Simulation summary

formula & case & method & remark & result \\
\hline
GaN(10-10) slab, initially bare, with F surface coverage of 2.0 atoms per square nanometre & periodic surface cell, 0.99 nm² in area & r²SCAN+rVV10 & from a provisional projection & F-Ga ICOHP (avg.), added F attached to 1 Ga -7.26 eV; ICOBI bond index of the F–Ga bonds, averaged over added F with Ga coordination number 1 0.68 \\
fluorine-modified amorphous InGaZnO4 (bare starting surface, 3.4 substitutions/nm², each replacing one O with 2 F) & periodic surface cell, 1.16 nm² in area & r²SCAN+rVV10 & a rebuilt layer, which a real surface needn't reach; from a provisional projection; one patch of a glass that a learned potential made & mean F-Ga ICOHP (added F bonded to 1 Ga and 1 In) -4.82 eV; mean F-Ga bond order ICOBI (added F bonded to 1 Ga and 1 In) 0.42; mean F-In ICOHP (added F bonded to 1 Ga and 1 In) -3.22 eV; mean F-In bond order ICOBI (added F bonded to 1 Ga and 1 In) 0.32 \\